Calculated properties

| Formula | Symmetry | Method | Result |
|---|---|---|---|
| monoclinic MnTiS$_4$ | #10 | r2SCAN+rVV10 | Mn–S nearest-neighbor distance 2.35 Å; Ti–S nearest-neighbor distance 2.41 Å |
| monoclinic KLuFeS$_3$ | #8 | r2SCAN | Fe–S nearest-neighbor distance 2.27 Å; Lu–S nearest-neighbor distance 2.63 Å; K–S nearest-neighbor distance 3.16 Å |
| Cs3YF7 | Cm | r2SCAN | NN F–F separation 1.94 Å; Y–F nearest-neighbor distance 2.17 Å; Cs–F nearest-neighbor distance 2.92 Å |
| C14H12N2O2 | P21/c | r2SCAN+rVV10 | H–O nearest-neighbor distance 1.00 Å; C–H nearest-neighbor distance 1.08 Å; C–N nearest-neighbor distance 1.29 Å; C–O nearest-neighbor distance 1.35 Å; NN C–C separation 1.39 Å |
| cubic TiPtCuAl | #216 | r2SCAN | Pt–Al nearest-neighbor distance 2.65 Å; Ti–Cu nearest-neighbor distance 2.65 Å; Ti–Pt nearest-neighbor distance 2.65 Å |
| tetragonal Cs$_3$Re$_2$OCl$_{10}$ | #139 | r2SCAN+rVV10 | Re–O nearest-neighbor distance 1.84 Å; Re–Cl nearest-neighbor distance 2.36 Å; Cs–Cl nearest-neighbor distance 3.45 Å |
| monoclinic Sr$_3$Sn$_2$VO$_9$ | #12 | r2SCAN+U | V–O nearest-neighbor distance 1.85 Å; Sn–O nearest-neighbor distance 2.02 Å; Sr–O nearest-neighbor distance 2.67 Å |
| hexagonal CaInGa | #186 | r2SCAN | In–Ga nearest-neighbor distance 2.80 Å; Ca–Ga nearest-neighbor distance 3.05 Å |
| poitevinite (CuSO$_4$·H$_2$O) | - | r2SCAN+U | H–O nearest-neighbor distance 0.98 Å; S–O nearest-neighbor distance 1.45 Å; Cu–O nearest-neighbor distance 1.95 Å |
| Rb₄OIBr | Cmcm | r2SCAN+rVV10 | Rb–O nearest-neighbor distance 2.66 Å; Rb–Br nearest-neighbor distance 3.62 Å; Rb–I nearest-neighbor distance 3.62 Å |
| tetragonal Zr$_2$MoGa$_2$ | #127 | r2SCAN | NN Ga–Ga separation 2.49 Å; Zr–Ga nearest-neighbor distance 2.68 Å; Mo–Ga nearest-neighbor distance 2.75 Å |
| trigonal SrCoOsO$_6$ | #149 | r2SCAN+U | Co–O nearest-neighbor distance 1.88 Å; Os–O nearest-neighbor distance 1.88 Å; Sr–O nearest-neighbor distance 2.53 Å |
| monoclinic CuAl$_5$Te$_8$ | #5 | r2SCAN+rVV10 | Cu–Te nearest-neighbor distance 2.58 Å; Al–Te nearest-neighbor distance 2.59 Å |
| Ir2TiSi | Cmcm | r2SCAN | Ir–Si nearest-neighbor distance 2.45 Å; Ir–Ti nearest-neighbor distance 2.68 Å |
| rhombohedral YSc$_3$Rh$_4$ | #166 | r2SCAN | Sc–Rh nearest-neighbor distance 2.72 Å; Y–Rh nearest-neighbor distance 2.85 Å |
| tetragonal La$_2$PdPt$_3$Ga$_4$ | #115 | r2SCAN | Pt–Ga nearest-neighbor distance 2.49 Å; Pd–Ga nearest-neighbor distance 2.53 Å; La–Pt nearest-neighbor distance 3.32 Å |
| orthorhombic LuPu$_2$O$_6$ | #71 | r2SCAN | Pu–O nearest-neighbor distance 2.26 Å; Lu–O nearest-neighbor distance 2.31 Å |
| triclinic C$_{10}$H$_{10}$N$_4$OS | #2 | r2SCAN+rVV10 | NN C–C separation 1.38 Å; C–S nearest-neighbor distance 1.68 Å |
| trigonal PbMgCdBr$_6$ | #163 | r2SCAN+rVV10 | Mg–Br nearest-neighbor distance 2.67 Å; Cd–Br nearest-neighbor distance 2.76 Å; Pb–Br nearest-neighbor distance 3.03 Å |
| rhombohedral LaPdAuZn | #160 | r2SCAN | Pd–Zn nearest-neighbor distance 2.63 Å; Au–Zn nearest-neighbor distance 2.71 Å; La–Au nearest-neighbor distance 3.14 Å |
| Cu2NiSi | P4/mmm | r2SCAN | NN Cu–Cu separation 2.46 Å; Ni–Si nearest-neighbor distance 2.46 Å |
| LaNiRhSi2 | P4/nmm | r2SCAN | Ni–Si nearest-neighbor distance 2.37 Å; Rh–Si nearest-neighbor distance 2.42 Å; La–Si nearest-neighbor distance 3.12 Å |
| monoclinic RhAsP | #4 | r2SCAN | Rh–P nearest-neighbor distance 2.31 Å; As–P nearest-neighbor distance 2.34 Å |
| rhombohedral NpTeO$_6$ | #148 | r2SCAN | Te–O nearest-neighbor distance 1.92 Å; Np–O nearest-neighbor distance 2.06 Å |